Simulation summary

* AgCuGa2Te2Se2 in C2: r2SCAN + spin-orbit coupling (remark: The undoped crystal's own electrons and holes change the coefficient by 10 μV/K or more up to 10¹⁸ per cm³ at 600 K and up to 10¹⁹ at 900 K, and the second set's often at heavier doping and lower temperature too. Those values, of which some even have their sign reversed, hang on the gap, and on giving electrons and holes the same relaxation time. r2SCAN usually makes a gap too narrow. HSE06 gives these bands a gap of 1.07 eV) intrinsic Seebeck coefficient at 300 K -636 μV/K, intrinsic Seebeck coefficient at 600 K -326 μV/K, intrinsic Seebeck coefficient at 900 K -223 μV/K
* 3R beta-copper thiocyanate in R3m: r²SCAN wavenumber of the most intense infrared band 2198 cm-1, infrared intensity I<sub>IR</sub> of the strongest IR-active phonon 341 km/mol, total integrated IR intensity 419 km/mol, highest polar LO phonon frequency 2207 cm-1
* LiGeBO<sub>4</sub> in I-4: r²SCAN 1D u<sub>rms</sub>(Li) at 298 K 0.108 Å, 1D u<sub>rms</sub>(Ge) at 298 K 0.062 Å, 1D u<sub>rms</sub>(B) at 298 K 0.069 Å, 1D u<sub>rms</sub>(O) at 298 K 0.077 Å
* AuIn<sub>5</sub>Se<sub>8</sub> in P-42m: r2SCAN and r2SCAN+rVV10 (remark: has imaginary modes) optical permittivity ε<sub>opt</sub> 8.32, refractive index (RI) 2.88, birefringence Δn 0.027, optical reflectivity at photon energies below E<sub>g</sub> 0.235, α<sub>e</sub> 66.3 Å³ per formula unit, highest polar LO phonon frequency 234 cm-1
* YIrGe<sub>2</sub> in Immm: HSE06 + spin-orbit coupling σ/τ (undoped, 300 K) 200 ×10¹⁸ per Ω m s, σ/τ (undoped, 600 K) 200 ×10¹⁸ per Ω m s, σ/τ (undoped, 900 K) 200 ×10¹⁸ per Ω m s
* Pr<sub>2</sub>ZrS<sub>5</sub> in Pnma, at T = 600 K: r²SCAN single-grain lattice thermal conductivity κ<sub>l</sub> (a axis, 100 nm grain) 0.97 W/m-K, grain-interior phonon thermal conductivity parallel to b at 100 nm grain size 1.5 W/m-K, lattice thermal conductivity along the c axis within a single 100 nm grain 1.2 W/m-K
* MnPS<sub>3</sub> (manganese phosphorus trisulfide) in C2/m: r2SCAN+rVV10 RMS atomic displacement (Mn, a axis, 298 K) 0.108 Å, root mean square displacement (RMSD) of Mn along the crystallographic b axis at 298 K 0.107 Å, Mn c-axis RMS displacement at 298 K 0.149 Å, RMS atomic displacement (P, a axis, 298 K) 0.084 Å, root mean square displacement (RMSD) of P along the crystallographic b axis at 298 K 0.085 Å, P c-axis RMS displacement at 298 K 0.111 Å
* Ag2HgSnS4 in Pmn21, holes: r2SCAN + spin-orbit coupling (remark: The undoped crystal's own electrons and holes change the coefficient by 10 μV/K or more up to 10¹⁹ per cm³ at 600 K and up to 10¹⁹ at 900 K, and the second set's often at heavier doping and lower temperature too. Those values, of which some even have their sign reversed, hang on the gap, and on giving electrons and holes the same relaxation time. r2SCAN usually makes a gap too narrow. HSE06 gives these bands a gap of 1.04 eV) 900 K Seebeck coefficient when doped to 1e+18 carriers per cubic centimeter -166 μV/K, 900 K Seebeck coefficient when doped to 1e+19 carriers per cubic centimeter 127 μV/K, 900 K Seebeck coefficient when doped to 1e+20 carriers per cubic centimeter 306 μV/K, 900 K Seebeck coefficient when doped to 1e+21 carriers per cubic centimeter 158 μV/K
* Ca2HoTaO6 in P21/c, at 300 K: r²SCAN phonon frequency below which 50% of the heat is carried for a grain size of 100 nm 71 cm-1, phonon frequency below which 90% of the heat is carried for a grain size of 100 nm 281 cm-1
* ScMn<sub>6</sub>Ge<sub>6</sub> in P6/mmm: r²SCAN pressure coefficient dω/dp of the highest optical phonon 5.0 cm-1/GPa, γ<sub>i</sub> of the highest-frequency mode 2.04, minimum mode Grüneisen parameter γ<sub>min</sub> (ω ≥ 50 cm-1) 0.91, incompressibility 139 GPa
* Mg4Te3S in Pmn21: r2SCAN and r2SCAN+rVV10 n (E ∥ a) 2.173, n (E ∥ b) 2.178, n (E ∥ c) 2.203
* Sb<sub>4</sub>Se<sub>3</sub>S<sub>3</sub> in Pmc2<sub>1</sub>: HSE06 + spin-orbit coupling σ<sub>aa</sub>/τ at zero doping and T = 900 K 0.0052 ×10¹⁸ per Ω m s, conductivity-to-relaxation-time ratio (undoped, b direction, 900 K) 0.0015 ×10¹⁸ per Ω m s, σ<sub>cc</sub>/τ at zero doping and T = 900 K 0.00021 ×10¹⁸ per Ω m s
* Ti<sub>2</sub>(SO<sub>4</sub>)<sub>3</sub> (titanous sulfate) in P-1: r2SCAN+U and HSE06 wavenumber of the most intense infrared band 1113 cm-1, infrared intensity I<sub>IR</sub> of the strongest IR-active phonon 3197 km/mol, total integrated IR intensity 18193 km/mol, highest polar LO phonon frequency 1288 cm-1
* CdZnSe<sub>2</sub> in I-42d: r2SCAN and r2SCAN+rVV10 ordinary refractive index 2.554, n (E ∥ c) 2.534
* BiSiTe<sub>3</sub> in R-3, hole-type charge carriers: HSE06 + spin-orbit coupling highest power factor normalised by the relaxation time at 300 K 5.0 ×10¹⁰ W/(m K² s), highest power factor normalised by the relaxation time at 600 K 16 ×10¹⁰ W/(m K² s), highest power factor normalised by the relaxation time at 900 K 27 ×10¹⁰ W/(m K² s)
* BiScO<sub>3</sub> (bismuth scandate) in R3c, free carriers (electrons): HSE06 + spin-orbit coupling 600 K Seebeck coefficient when doped to 1e+18 carriers per cubic centimeter -639 μV/K, 600 K Seebeck coefficient when doped to 1e+19 carriers per cubic centimeter -442 μV/K, 600 K Seebeck coefficient when doped to 1e+20 carriers per cubic centimeter -249 μV/K, 600 K Seebeck coefficient when doped to 1e+21 carriers per cubic centimeter -88 μV/K